Simulation summary

1. amorphous phase of InGaZnO4 (3 K/ps quench), In atom (bonded to 5 O; 3.83 Å from the defect) at an O vacancy (charge +2; the missing O was bonded to 3 In; nearest metals In at 2.3 Å, In at 2.6 Å, In at 2.7 Å, Ga at 2.8 Å and Ga at 3.1 Å): DFT-r2SCAN (remark: such values missed their lab check, which had only other elements; a learned potential made the glass) quadrupole coupling C_Q of ¹¹⁵In 314 MHz, field-gradient asymmetry η 0.26